[DFT (r2SCAN)] Th7Te12 (P-6, no. 174), neutral Te self-interstitial (Te_i), supercell size: 38 atoms: density of states within about 0.4 eV of the Fermi energy = 0.305 states/eV per atom
[DFT (PBEsol)] WNbS2Te2, Cl replacing S (Cl_S) (next to 2 Nb and 1 W) in a sheet, 1-in-12 replacement (remark: doubtful: the cells may differ in a second way, such as a distortion that only some of them made, so their differences needn't come from the stated change): density of states within about 0.4 eV of the Fermi energy = 0.488 states/eV per atom
[r2SCAN+SOC] Hf7TaC6N2 (Cm), neutral Ta-on-Hf antisite (site 6 of 7), 48-atom cell: density of states within about 0.4 eV of the Fermi energy = 0.209 states/eV per atom
[rVV10] Zr3VTe8 (R-3m), As substituting for Te (next to 1 V and 2 Zr), 1 in 16: density of states within about 0.4 eV of the Fermi energy = 0.479 states/eV per atom, spin polarization ratio near the Fermi energy = 32.04 %, M_tot per cell = 1.952 μ_B, maximum local spin moment = 1.646 μ_B
[HISS] RhMnP (P31m, no. 157), Ru replacing Rh (Ru_Rh), 1-in-9 replacement: density of states within about 0.4 eV of the Fermi energy = 0.330 states/eV per atom, spin polarization ratio near the Fermi energy = -7.86 %, M_tot per cell = 34.28 μ_B, maximum local spin moment = 4.162 μ_B
[DFT (r2SCAN)] YLa3Sb4 (Cmmm, no. 65): density of states within about 0.4 eV of the Fermi energy = 0.122 states/eV per atom
[hybrid DFT (HSE06)] Fe10GaAl5 (C2), neutral Fe vacancy (11-fold site), 32-atom cell (remark: doubtful: the cells may differ in a second way, such as a distortion that only some of them made, so their differences needn't come from the stated change): density of states within about 0.4 eV of the Fermi energy = 0.318 states/eV per atom, spin polarization ratio near the Fermi energy = -24.11 %, M_tot per cell = 50.34 μ_B, maximum local spin moment = 3.015 μ_B
[hybrid DFT (HSE06)] Al4ZnAg3Ba2 (P-4m2, no. 115): density of states within about 0.4 eV of the Fermi energy = 0.527 states/eV per atom